Calculations on TaTi3Ru4 [No. 229] with RPA@r2SCAN yield an energy of mixing from TiRu and TaRu in the Pm-3m structure of -32.06 meV/atom.